DFT results

the study of a defect in HSE06 (with r2SCAN's lattice and size correction) run on rhombohedral MgHfO₃ [R-3], Sb_Hf finished: E_C − E_D for Sb (HSE06) = 2.54 eV, acceptor transition level of the defect above the valence band maximum (HSE06) = 4.27 eV, HSE06-calculated depth ΔE of the deepest defect level from the closer of E_c and E_v = 2.54 eV